According to r²SCAN, WMoN4 (P212121) has a formation energy of -0.24 eV per atom.